With PBEsol on HSE06 geometries, we obtain for an Os-for-Hf substitution in monoclinic HfO2 (charge 0, spin 1, about C1 symmetry, nucleus: Os with 6 O at 1.94 to 2.17 Å, part of the defect and with the most spin) a net unpaired spin inside the atomic Voronoi polyhedron of 1.395 electrons. With hybrid DFT (HSE06), we obtain for the vacancy-C pair (V_Al–C_N) in AlN (μ_tot(q = -2) = 0 μB, μ_tot(q = -3) = 1 μB, q = -2 in a metastable atomic configuration) (remark: the pair isn't bound at some charges; such energies were too low in their lab check) a vertical PL energy, conduction band electron captured by the defect at q = -2 of 1.84 eV, a vertical electron photoionization energy of the defect in charge state -3 of 3.11 eV, a vertical emission energy for radiative hole capture at charge state -3 of 2.48 eV and a Franck-Condon photoionization energy for hole release from charge -2 of 3.75 eV. With r2SCAN on r2SCAN+rVV10 geometries, we obtain for an I atom (bonded to Si, and to Ru of the surface; one of 3 alike) of intact adsorbed SiI4 on Ru(0001) with one hcp-bound O atom per four top-layer Ru atoms (2×2 periodicity) (areal coverage of 0.99 per square nanometer) (remark: at best metastable, as a reacted form is lower) a Bader effective charge of iodine in the ground state of -0.27 e, a q_Bader(I) with the core hole (hole charge included) of 0.08 e and a screening electrons gained by the adsorbate with the core hole (Bader count, which overstates charge transfer) of 0.80. Calculations on the F_O defect in a-In-Ga-Zn-O with a cation ratio of In:Ga:Zn = 5:1:6 (averaged over sites) with HISS (remark: a learned potential made the glass; not checked against measurements; a lower hop is often missed; one hop doesn't show how mobile it is) yield a minimum hopping barrier Eb of F in charge state +1 of 1.78 eV. Calculations on the Be-Be pair (Be_B–Be_B) in h-BN (space group P63/mmc, no. 194) (q = +1, S = 3/2, approximately C1 symmetry, experimental lattice) with PBEsol on HSE06 geometries yield a total spin-up minus spin-down population of the B atoms of 0.01 electrons, a total spin-up minus spin-down population of the Be atoms of 0.04 electrons and a total spin-up minus spin-down population of the N atoms of 2.95 electrons. Calculations on a Ga atom (bonded to 4 O; 3.67 Å from the defect) at an O vacancy holding one H (charge -1; as H on metal; the missing O was bonded to 3 Ga; nearest metals Ga at 1.5 Å, Ga at 1.8 Å, Ga at 2.2 Å, Ga at 3.3 Å and Ga at 3.4 Å) in amorphous Ga2O3 with LAK on r2SCAN geometries (remark: such values missed their lab check; a learned potential made the glass; metals trap two of the electrons) yield a ⁷¹Ga quadrupole coupling constant (C_Q) of -13.4 MHz. Calculations on the gas-phase reaction Ir(OH)2F4 + H2O → Ir(OH)3F3 + HF with ωB97X-D3(BJ) yield a length of the newly formed Ir–O bond in the first product of 1.87 angstrom, a Mayer bond order of the new Ir-O bond in the first product of 1.14, a Hirshfeld charge q(Ir) in the first product of 0.76 e, a d(H–F) of the new bond in the second product of 0.93 angstrom and a MBO of the newly formed H–F bond in product 2 of 0.97. With DFT (r2SCAN), we obtain for a Ga atom (bonded to 4 O; 3.93 Å from the defect) at two interstitial H from a split H2 (charge 0; as one H on metal and a hydroxyl; the metals nearest to either H are Zn at 1.7 Å, Zn at 1.7 Å, Zn at 2.3 Å, Ga at 2.4 Å and Ga at 2.6 Å) in low-density amorphous InGaZnO4 (5.53 g/cm³) (remark: not checked against measurements; a learned potential made the glass; with the core hole its sign may differ) a Ga 1s binding energy shift without final-state effects, relative to the Ga average in the defect-free film of -0.01 eV and an initial-state Ga 1s core-level binding energy shift relative to the same atom in the defect-free structure of -0.16 eV. Calculations on a C atom (bonded to 2 H, C and Ga; one of 3 alike) of intact adsorbed GaEt3 on β-Si3N4(0001) surface with 6.0 OH and 6.0 NH groups per nm² (areal coverage of 0.67 per square nanometer) with r2SCAN+rVV10 (remark: the surface is metastable, as it has a lower form) yield a C–H bond length of 1.10 angstrom, a bonded C–C distance of 1.53 angstrom, a C–Ga bond length of 1.99 angstrom and a height above the topmost non-hydrogen atom of the adsorbate-free surface of 2.5 angstrom. With HSE06-D3(BJ)//r2SCAN+rVV10 with a CCSD(T) cluster correction, we obtain for the etch step (*CH2)SiF3 + HF(g) + H2O(g) → *CH3 + H2O(g) + SiF4(g) (HF breaking the last Si-C back bond, with H2O as the proton's relay) on α-cristobalite SiO2(101) with 4.9 single silanols per nm² (1.63 nm² cell) (remark: r2SCAN+rVV10 missed its lab check on barriers) an activation barrier relative to the adsorbed reactants of 2.02 eV, an energy of the transition state with respect to the infinitely separated reactants of 0.74 eV and a reverse barrier from the adsorbed products of 2.48 eV. With r2SCAN+rVV10 on r2SCAN geometries, we obtain for (100) cleavage with Te replacing Cu atoms at the fracture plane in Cu (space group Fm-3m, no. 225) (Γ_Te = 3.92 nm⁻² (1 per 4 primitive 2D cells), cell charge q = 0, cleaved between atomic planes spaced by 1.79 Å) (remark: not checked against measurements) an ideal work of separation to form two relaxed surfaces of 2.35 J/m2. Calculations on the exchange reaction C3H4O4 + [MoO2(C3H2O4)(OH)(H2O)]⁻ ⇌ H2O + [MoO2(C3H2O4)(C3H3O4)(H2O)]⁻ in aq. solution (ligand, in any protonation state: malonate) with ωB97M-V/SMD//B3LYP-D4 with no outer waters (remark: not checked against measurements, and ωB97M-V/SMD's mean absolute error on binding constants is 9.3 log units) yield a log K value for the reaction at 25 °C of -0.9 and a standard reaction free energy ΔG° at 25 °C of 5.3 kJ mol⁻¹. With TASK, we obtain for interstitial O near the interface of ZrO2/SiO2 on Si(001) (4.7 Å into the amorphous ZrO2 from interface 3, the second interface of SiO2 with ZrO2, bonded to 1 Si + 2 Zr at charge -2) (remark: one site in one model; shallow levels aren't counted; includes a wider rearrangement of the stack; the defect moves or rebonds away from this site) a stable charge state throughout the Si band gap of -2 e. With HSE06 on r2SCAN+rVV10 geometries, we obtain for a bilayer of GaSe-type Ga2SSe (Se-Ga-Ga-S from the bottom) on ZrS2 in AbC BccB stacking (stacking sequence read from the bottom up, capital letters denote anions, lattice-matched by strain) (remark: not checked against measurements) a VBM energy at 0.21 of the way from Γ to K, with the vacuum level above the slab set to zero of -6.570 eV, a layer 1 contribution to the VBM (layers counted from the bottom) of 8 %, a layer 2 contribution to the VBM (layers counted from the bottom) of 92 %, a M-point conduction-band minimum (CBM) measured from the upper-surface vacuum level of -5.303 eV, a layer 1 character of the conduction-band minimum (bottom layer = 1) of 99 % and a layer 2 character of the conduction-band minimum (bottom layer = 1) of 1 %. Calculations on the reaction [CH3][N]1[SiH]2[N]([CH3])[C]12[CH3]* → cyclo[C(CH3)N(CH3)SiHN(CH3)]* on Ni(111) with rev-vdW-DF2 (remark: not checked against measurements) yield a ΔE of reaction with adsorbates at infinite separation of 0.62 eV. With r2SCAN+rVV10, we obtain for a single Ta adatom on bare InP(110) (remark: a lower site may have been missed) a nearest-neighbor P distance at the saddle point of the minimum-barrier hop of 2.23 angstrom, a hTS of the easiest hop (zero at the clean surface's outermost atom) of 0.25 angstrom, a Bader charge at the transition state of the lowest-barrier hop of 0.69 e and a magnitude of the adatom's Hirshfeld spin moment at the transition state of the lowest-barrier hop of 0.83 Bohr magnetons. Calculations on *Si2H6 + *F → *SiH3SiH2 + *HF on tetragonal MoSi2(112), Si-terminated, with 14.5 F/nm² preadsorbed (slab cell with a surface area of 1.24 nm²) with optB88-vdW//rev-vdW-DF2 (remark: the same calculation in rev-vdW-DF2 missed its lab check on clean surfaces' barriers; the layer has a lower arrangement that the search missed; the barrier may be too high, as the path starts above the reactants' lowest state; the surface itself rearranges; the layer rearranges into a higher form than its reference, and a lower one may exist; may include a further rebuilding of the surface) yield an ETS(covered) − ETS(clean), both relative to the gas phase of 1.42 eV. With HSE06 on r2SCAN geometries, we obtain for an O atom (bonded to 1 In and 3 Zn; 2.91 Å from the defect) (the lower in coupling of 2 such) at an O vacancy holding two H (charge 0; as two H on metals; the missing O was bonded to 4 Zn; nearest metals Zn at 1.7 Å, Zn at 2.0 Å, Zn at 2.5 Å, Zn at 3.1 Å and Zn at 3.4 Å) in amorphous In-Zn oxide (In:Zn = 1:3) (remark: such values missed their lab check; a learned potential made the glass; includes a lasting rearrangement of the glass) a ¹⁷O quadrupole coupling C_Q (eQV_zz/h) of 1.18 MHz. Calculations on the Ir(acac)3* → Ir(CH3C(O)CC(CH3)O)(acac)2* + H* step on iridium (111) bearing 15.5 adsorbed Zn atoms per nm² (1.61 nm² cell, acac: acetylacetonate) with r2SCAN+rVV10//rev-vdW-DF2 (remark: the same calculation in rev-vdW-DF2 missed its lab check on clean surfaces' barriers; the barrier may be too high, as the path starts above the reactants' lowest state; it binds differently on the clean surface) yield an ETS(covered) − ETS(clean), both relative to the gas phase of 4.20 eV. Calculations on the polar Pca2₁ phase of HfO2 with 6.25 cat.% Y and compensating vacancies on 1.56% of O sites (film constrained in plane to the (001) net of the polar phase, biaxially strained by -3%, own lowest-energy orientation, alloy modeled by one Hf30Y2O63 SQS) with DFT (LDA) (remark: not checked against measurements) yield a minimum pseudocubic lattice parameter of 4.843 angstrom, a middle pseudocubic lattice parameter of 5.038 angstrom and a longest cell edge in the pseudocubic setting of 5.257 angstrom. Calculations on vacancy-mediated migration of Ti in RuSi (space group Pm-3m, no. 221) (substitutional on the Si site, paired with V_Si) with RPBE on r2SCAN geometries (remark: not checked against measurements; activation energies built on it missed their lab check) yield an activation energy for migration in three dimensions of 3.60 eV and a highest saddle-point energy for solute jumps, relative to the most stable solute–vacancy pair of 3.60 eV. With hybrid DFT (HSE06), we obtain for Si2N2O/Si(001) interface with a nearby nitrogen vacancy (0.2 Å from interface 1 into the Si, bonded to 3 Si atoms) (remark: one site in one model; the defect moves or rebonds away from this site; this method missed its lab check) a Hubbard U of the defect level, U_eff, with q = 0 as the middle charge state of 0.10 eV. With rev-vdW-DF2, we obtain for interstitial W inside the layer in free-standing monolayer 2H-MoS2 (remark: the same atoms are lower as another defect; such values missed their lab check) a trap level Et − Ev (+/0) of 0.12 eV, a trap depth Ec − Et (+/0) of 1.60 eV, a charge-state transition energy E(+1/0) on the absolute vacuum scale of -6.04 eV, a trap level Et − Ev (0/−) of 2.02 eV, a trap depth Ec − Et (0/−) of -0.30 eV and a charge-state transition energy E(0/-1) on the absolute vacuum scale of -4.14 eV. With rev-vdW-DF2, we obtain for the SiH3Br–ScSi(010) adsorption system (scandium/silicon surface termination, Miller indices in the c < a < b setting) (remark: some starts fell apart, so it may be short-lived) a nearest-neighbour Si_ads–Sc_surf distance of 2.74 angstrom, a minimum Si-Si bond length between adsorbate and surface of 2.88 angstrom, a nearest-neighbour H_ads–Sc_surf distance of 1.99 angstrom, a nearest-neighbour Br_ads–Sc_surf distance of 2.83 angstrom, a maximum Si-H bond length within the adsorbate of 1.74 angstrom and a d(Si–Br) in the adsorbate of 2.52 angstrom. Calculations on the gas-phase dissociation LaH(NMe2)2 → La(NMe2)2 + H with PBE0-D3(BJ)//ωB97X-D3(BJ) (remark: not checked against measurements) yield a 0 K bond dissociation energy of 2.78 eV. Calculations on the aqueous equilibrium [Cu(NO3)2(H2O)4] + NO3⁻ ⇌ [Cu(NO3)3(H2O)2]⁻ + 2 H2O (ligand, in any protonation state: nitrate) with PBE0-D3(BJ)/SMD//B3LYP-D4 with no outer waters (remark: the same calculation in ωB97M-V/SMD missed its lab check; the method's mean absolute error on like measurements is 10.0 log units) yield a log10 of the stability constant at 25 °C of 2.0. With DFT (r2SCAN), we obtain for interstitial F in non-crystalline Ga-Zn oxide of metal ratio Ga:Zn = 2:1 (at a site where it rests at charge -1 as a fluoride ion, with F bonded to Zn at 2.05 Å, Zn at 2.09 Å, Zn at 2.29 Å, Zn at 2.33 Å, Fermi level at the conduction band minimum, against ½F2) (remark: a learned potential made the glass; not checked against measurements; one site in one model; includes a lasting rearrangement of the glass) an E_f (q = -1) of -3.78 eV. With DFT (r2SCAN), we obtain for an In atom (bonded to 6 O and 1 H; to 7 O without the defect; 2.29 Å from the defect) at an O vacancy holding two H (charge 0; as two H on metals; the missing O was bonded to 1 In and 2 Ga; nearest metals Ga at 2.0 Å, Ga at 2.1 Å, In at 2.4 Å, In at 2.9 Å and Ga at 3.6 Å) in amorphous In-Ga-O with In:Ga = 2:1 (remark: not checked against measurements; a learned potential made the glass; with the core hole its sign may differ) an In 1s binding energy shift without final-state effects, relative to the In average in the defect-free film of 0.18 eV and an initial-state In 1s core-level binding energy shift relative to the same atom in the defect-free structure of 0.14 eV. Calculations on the gas-phase dissociative electron attachment e⁻ + As(NH2)(NHtBu)2 → As(NHtBu)2⁻ + NH2 with ωB97M-V//ωB97X-D3(BJ) (remark: not checked against measurements) yield a thermochemical threshold at 0 K of 2.09 eV. Calculations on interstitial H next to interstitial O in cubic Y2O3 (space group Ia-3) (charge 0, spin 1/2, about C1 symmetry, nucleus: O with 1 O at 2.23 Å and 4 Y at 2.25 to 2.47 Å, part of the defect and with the most spin) with hybrid DFT (HSE06) (remark: this charge is never the stable one) yield a principal component of A(¹⁷O) with the smallest absolute value of 42.2 MHz, an intermediate-magnitude principal value of the ¹⁷O hyperfine tensor of 43.3 MHz, a largest-magnitude principal value of the ¹⁷O hyperfine tensor of -245 MHz and a core spin-polarisation contribution to A_iso(¹⁷O) of 81.8 MHz. With DFT (r2SCAN), we obtain for interstitial H near the interface of SiO2 on Si0.5Ge0.5(001) strained to Si (0.9 Å into the amorphous SiO2 from interface 2, bonded to 1 O at charge +1, bonded to 1 Si at charge -1) (remark: one site in one model; shallow levels aren't counted; its rebonding leaves an atom further out short of a bond) a charge state with minimum formation energy at the Si0.5Ge0.5 VBM of 0.00 e and a favored charge state under n-type-limit conditions, EF = EC of Si0.5Ge0.5 of -1 e. With hybrid DFT (HSE06), we obtain for substitutional N on an O site with added H near the amorphous HfO2/amorphous InGaZn4O7 interface (distance from interface 1 into the amorphous InGaZn4O7: 6.7 Å) (remark: one site in one model; the passivant doesn't stay bonded at the defect; its depth differs with its charge) a net spin moment of the cell at charge +6 of 0.00 Bohr magnetons.